When Ni2Rh (space group Cmcm) is calculated with r²SCAN, the mean Bader charge (Ni) is 0.13 e and the mean Bader charge (Rh) is -0.26 e.

When Ir3CoY2Si4 (space group #115) is calculated with r²SCAN, the mean Bader charge (Y) is 1.81 e, the mean Bader charge (Co) is -0.30 e, the mean Bader charge (Ir) is -2.40 e and the mean Bader charge (Si) is 0.97 e.